r2SCAN meta-GGA run on Sr2PdAl4Si3 (space group P-4m2) finished: optical absorption per unit volume of a small spherical particle in water between 400 and 700 nm = 14 μm²/μm³, optical absorption per unit volume of a small spherical particle in water between 700 and 1350 nm = 4.8 μm²/μm³
r²SCAN+U run on Rb2TlPuCl6 (space group P2_1/c) finished: calculated smallest direct band-gap energy Eg,dir = 2.02 eV, calculated band-gap energy (incl. SOC) = 1.79 eV
r2SCAN meta-GGA run on ZrZn2Si (space group P4/mmm) finished: formation enthalpy = -0.41 eV per atom
r²SCAN+rVV10 run on Tl3CuO2 (space group Pnnm) finished: E_above_hull = 104 meV/atom, crystal binding energy relative to isolated atoms = 3.36 eV per atom, mass density = 9.16 g/cm3, formation energy with SOC = -0.484 eV per atom